{"formula": "BaCaHf₂O₆", "sg": "P4/mmm", "xc": "DFT (PBE)", "remark": "doubtful: it includes the strain energy of another functional's geometry", "ΔHf [eV/atom]": -3.38}
{"formula": "Na₄SbNbAs₄", "sg": "I222", "xc": "PET-MAD-S 1.6 (machine-learned potential)", "ΔHf [eV/atom]": -0.42}